Calculated properties

When orthorhombic Fe$_3$Pd$_2$Ni [Imma] (under biaxial strain of +1.6% in the (001) plane) is calculated with PET-OMat-S (machine-learned potential), the E$_{strained}$ − E$_{unstrained}$ is 3.914 meV/atom and the mean in-plane stress σ$_∥$ (positive = tensile) is 2.916 GPa.